La2TiIr3Ge4 [No. 115] / DFT (r2SCAN) / spectral reflectance R(λ) at 450 nm: 45 % / spectral reflectance R(λ) at 550 nm: 47 % / spectral reflectance R(λ) at 633 nm: 48 % / spectral reflectance R(λ) at 650 nm: 49 %